Computed values

At the PBE+D3(BJ) level, W2Ti2SSe7 (Pm) shows a density of states within about 0.4 eV of the Fermi level of 0.296 states/eV per atom.
According to optB88-vdW, Mo2Re2S5Se3 (Pm) has a density of states within about 0.4 eV of the Fermi level of 0.434 states/eV per atom.
At the PBE level, Hf2TiNiSi8 (Pm) (+4.5% equibiaxial strain in (001)) shows a density of states within about 0.4 eV of the Fermi level of 0.332 states/eV per atom.
At the PBE level, RuCo2Ni2Si10 (R-3m) (-2% equibiaxial strain in (0001)) shows a density of states within about 0.4 eV of the Fermi level of 0.259 states/eV per atom, an energy relative to the unstrained cell of 11.91 meV/atom and a mean in-plane stress, positive in tension of -7.273 GPa.